First-principles data

Compound, Symmetry, Theory, Remark, Mixing enthalpy with respect to I4/mmm Ba2ZrS2Te2 and I4/mmm Sr2ZrS2Te2 [meV/atom]
ordered Ba1.5Sr0.5ZrS2Te2, Amm2, N12, -, 2.524
ZrSrBaS2Te2, Cmcm, PET-OMat-S+D3(BJ) (machine-learned potential), doubtful: the cell and its end members may not have kept one structure, 4.354